Calculated properties

DFT-r2SCAN predicts that ordered Pb-for-Ru substitution (1 per 16 Ru sites) in Ru (P6_3/mmc) (neutral Ru15Pb cell of symmetry P-6m2, in tension along [0001], other stresses relaxed) (remark: run without spin, though a magnetic state lies lower at the highest stress) has a relative change in volume ΔV/V_0 under 1% tensile strain of 0.5 %, a relative change in volume ΔV/V_0 under 2.5% tensile strain of 1.3 %, a relative change in volume ΔV/V_0 under 5% tensile strain of 2.7 %, a relative change in volume ΔV/V_0 under 7.5% tensile strain of 4.2 %, a relative change in volume ΔV/V_0 under 8.8% tensile strain of 4.9 % and a relative change in volume ΔV/V_0 under 10% tensile strain of 5.6 %.